DFT results

[transition-state theory on ωB97M-V//r2SCAN+rVV10 with a CCSD(T) cluster correction] Si(100)-(2×1), with one H on each dimer atom, reaction Si-H* + B2H6 → Si-B2H5* + H2 (ligand exchange on a hydrogen-ended surface), 1.18 nm² cell (remark: not checked against measurements; other bonds change too): log10 of the reaction rate per free site in s⁻¹ from the gas at 1 Torr and 100 °C = -14.9, log10 of the reaction rate per free site in s⁻¹ from the gas at 1 Torr and 200 °C = -11.1, log10 of the reaction rate per free site in s⁻¹ from the gas at 1 Torr and 300 °C = -8.7, log10 of the reaction rate per free site in s⁻¹ from the gas at 1 Torr and 400 °C = -6.9, common logarithm of the rate constant in s⁻¹ for the adsorbed reactant to cross the barrier at 100 °C = -7.7, common logarithm of the rate constant in s⁻¹ for the adsorbed reactant to cross the barrier at 200 °C = -3.5
[B3LYP-D4/C-PCM] first transition state (TS1) of aqueous Si–N bond cleavage by H2O, assisted by H₃PO₄, in the Si(NH₂)₂F-NHSiH₃ cluster model of silicon nitride, 3 further explicit waters, etchant at 1 mol/L, associative path; at this point: Si-O forms: interatomic distance r(Si-N) for the bond to the departing group = 1.684 Å, imag. freq. (abs. value) = 80 cm-1, d(Si–O) of the forming bond = 2.508 Å, angle between the incoming and leaving groups at the reaction center = 78 °
[dielectric-dependent range-separated hybrid r2SCAN] free-standing monolayer GaSe: calculated VBM–CBM gap = 3.74 eV
[rev-vdW-DF2] H adatom on Ir(111) already carrying 5.0 O atoms/nm², supercell area of 1.61 nm² (remark: this method missed its lab check on clean surfaces): formation energy relative to H₂(g) = -0.40 eV
[PBEsol + Boltzmann transport with a constant mean free path] orthorhombic Al₁₁La₃ (Immm), r2SCAN-optimized geometry with lattice parameters a < b < c (remark: the same calculation in r2SCAN missed its lab check; the mean Hall coefficient's sign depends on the scattering that is assumed): ordinary Hall coefficient R_0 at 295 K in a weak field parallel to a (negative for electron-like carriers) = -4.70 ×10⁻¹⁰ m³/C, low-field Hall coefficient R_0 for H ∥ b at T = 295 K = -1.26 ×10⁻¹⁰ m³/C, R_H (ordinary, B → 0, B ∥ c, T = 295 K, negative if electron-like) = -1.06 ×10⁻¹⁰ m³/C, direction-averaged ordinary low-field Hall coefficient R_H at 295 K (negative for electrons) = -2.34 ×10⁻¹⁰ m³/C
[PBEsol on HSE06 geometries] alpha-Al2O3 (R-3c), Cl on O's site next to a vacancy of O, charge 0, spin 1/2, about C1 symmetry, nucleus: O with 3 Al at 1.78 to 1.86 Å, 2.56 Å from the atom with the most spin: a_iso(¹⁷O) = -69.9 MHz, anisotropic ¹⁷O hyperfine coupling constant b (A∥ = a + 2b) = -7.31 MHz, oxygen-17 quadrupole coupling constant (QCC) = 3.09 MHz, Voronoi atomic spin population ρ = 0.056 electrons
[r2SCAN meta-GGA] Rh (Fm-3m), in biaxial tension in (110), equal strains in the plane, free along its normal: biaxial elastic modulus M at small strain = 583 GPa
[PW6B95-D3(BJ)//ωB97X-D3(BJ)] the reactant complex of the gas-phase silylation TaBr5 + Si2H6 → Ta(SiH3)Br4 + SiH3Br, singlet (remark: not checked against measurements): relative enthalpy at 298 K (vs. separated reactants) = -27.6 kJ/mol
[ωB97M-V//ωB97X-D3(BJ)] gas-phase ion-pair formation e⁻ + Ir(hfac)(CO) → Ir(CO)⁺ + hfac⁻ + e⁻, hfac: hexafluoroacetylacetonato (remark: not checked against measurements): thermodynamic threshold energy at 0 K = 8.08 eV
[rev-vdW-DF2] SiHMe(OEt)2 adsorbed on bare Cu(111), 0.67 intact molecules per nm²: d_min(H_ads-Cu_surf) = 1.83 Å
[DFT (PBEsol)] ZB indium monophosphide, V_P–As_P pair, at the lowest point of the migration energy curve (remark: a rival form or path lies close; the same calculation in r2SCAN missed its lab check): defect relaxation volume in charge state +1 at E_F = E_VBM = -5.4 Å3, relaxation volume of the defect with charge +1, electron chemical potential at the CBM = 7.5 Å3
[r2SCAN-D4//PBE0-D3(BJ)] gas-phase reaction Co(CO)2(NO)(SMe2) → Co(CO)(NO)(SMe2) + CO (remark: this method missed its lab check; the functionals disagree widely; the program warned about an electronic state): bond dissociation enthalpy, ΔH_298 = 178.9 kJ/mol
[HSE06 on r2SCAN geometries] a-InGaZnO₄, Zn atom (bonded to 4 O; 2.50 Å from the defect) at interstitial H (charge +1; as a hydroxyl; nearest metals In at 2.5 Å, Ga at 2.5 Å, Zn at 2.5 Å, In at 2.5 Å and In at 3.0 Å) (remark: such values missed their lab check; a learned potential made the glass; the sign means little, as η is near 1): nuclear quadrupole coupling constant C_Q of ⁶⁷Zn = -24.6 MHz
[B3LYP-D4/C-PCM] the first transition state in the aqueous cleavage of the Si-N bond of Si(NH2)(OH)2-NHSiH3 (a cluster model of silicon nitride) by acid hydrolysis with H3O⁺, 3 further explicit waters, etchant at 1 mol/L, associative path; at this point: Si-O forms: interatomic distance r(Si-N) for the bond to the departing group = 1.697 Å, imag. freq. (abs. value) = 50 cm-1, d(Si–O) of the forming bond = 2.695 Å, angle between the incoming and leaving groups at the reaction center = 79 °
[HISS] H_i in a-Ga-Zn-O (Ga:Zn = 2:1), structure 1, 168 atoms per cell (remark: a learned potential made the glass; the activation energy is too high, to judge by measurements; the highest saddle's energy is only estimated): effective long-range hopping barrier with the deepest site as energy zero, charge +1 = 1.73 eV
[scalar-relativistic PBE0] single gas-phase pair of neutral B and Mo atoms, classical trajectories on the repulsive branch of the lowest potential curve found, at the stated c.m. energy (remark: not checked against measurements): momentum-transfer cross section at 100 eV = 2.34 Å², momentum-transfer cross section at 300 eV = 1.34 Å², momentum-transfer cross section at 1000 eV = 0.609 Å², momentum-transfer cross section at 3000 eV = 0.260 Å²